Simulation summary

Q: What does PBE give for Pr3Fe3Zn8Ga (No. 221)?
A: The mean atomic volume is 18.8 Å³/atom.